First-principles data

Crystal; Symmetry; System; Theory; Lowest Γ-point phonon frequency excluding acoustic modes (imaginary reported as negative) [1/cm]
Na₃BiO₄; Cmmm, orthorhombic; -0.8% biaxial strain in the (001) plane; PET-OMat-S (machine-learned potential); 53.18
GeSe₂; -; ultrathin sheet; DFT (PBEsol); 99.67